Computed values

At the r2SCANh level, ordered Cd2SnSe1.5S2.5 (Pm) shows a calculated band gap of 2.44 eV.
At the HSE level, ordered Ba0.5Sr0.5Cd (R3m) shows a calculated band gap of 0.00 eV.
According to DFT-LDA, the (110) surface of YSc2Al (P4mm) (9.4 Å film) has a calculated band gap of 0.00 eV.
At the HSE12 level, MgMn2F6 (R-3) shows a calculated band gap of 5.73 eV.